With r2SCAN+rVV10, we obtain for orthorhombic GdAsO4 (Cmcm, No. 63) an average volume per atom of 13.4 Å³/atom.